Simulation summary

| formula | case | functional | remark | Cu 2p3/2 binding energy (referenced to the Fermi level, calibrated to one measured line) [eV] | Cu 2p3/2 core-level shift with respect to the substrate line [eV] | initial-state contribution to the Cu 2p3/2 core-level shift relative to the substrate peak [eV] | final-state relaxation term in BE(Cu 2p3/2) − BE(substrate Cu 2p3/2) [eV] |
|---|---|---|---|---|---|---|---|
| clean Cu(111) | surface Cu atom (bonded to 9 Cu, and to Sb of the adsorbate; level with the adsorbate-free surface's top heavy atom; one of 3 alike) beside reacted SbI3 (split into Sb (on Cu) and 3 × I (on Cu)), surface coverage 1.14 nm⁻² | r2SCAN ΔSCF on r2SCAN+rVV10 geometries | its lab check passed, but had no case like this; other products may be lower | 932.88 | 0.08 | 0.10 | -0.02 |